Calculated properties

We ran PBEsol on Sc2InN (R-3m) and found that its E_f is -1.3 eV per atom.
When Ag2CaPbBr6 (R3) is calculated with PBEsol, the E_f is -1.1 eV per atom.
When La2PtSe (#166) is calculated with MACE-MPA-0 (machine-learned potential), the VRH shear modulus G is 23.63 GPa, the Young's modulus (Voigt–Reuss–Hill average) is 62.74 GPa, the stiffness matrix element C11 is 86.65 GPa, the stiffness matrix element C12 is 41.65 GPa, the stiffness matrix element C13 is 49.02 GPa and the stiffness matrix element C33 is 95.38 GPa.
When NiSbSe (#31) is calculated with HSE06 (remark: doubtful: it includes the strain energy of another functional's geometry), the E_f is -0.3 eV per atom.
We ran PBEsol on Zr3MoPt2Si3 (#38) and found that its E_f is -1.1 eV per atom.
We ran HSE06 on Ca2Rh3Co2B4 (#69) and found that its E_f is -0.5 eV per atom.
When Sr3As2 (#164) is calculated with r²SCAN (remark: doubtful: it relaxed to a cell whose proportions differ from the given one's by over 8%), the compression modulus is 27 GPa.
When RbLi2OCl (#123) is calculated with HSE06, the E_f is -1.5 eV per atom.
When NaSnBr3 (#36) (+1.5% (010) biaxial strain, out-of-plane dimension fixed) is calculated with HSE06, the computed energy gap is 3.0 eV.
When TaNbN2 (#69) is calculated with PBEsol, the compression modulus is 282 GPa.
We ran PBEsol on Zr3CoPtNiAl3 (#174) and found that its volume per atom is 16 Å3/atom.
When W3MoS3Se5 (#156) is calculated with HSE06+D3(BJ), the computed lowest direct bandgap is 1.346 eV.